Simulation summary

Y2Sc2Te3Se2S2 in P2/m | r2SCAN | formation energy -1.72 eV per atom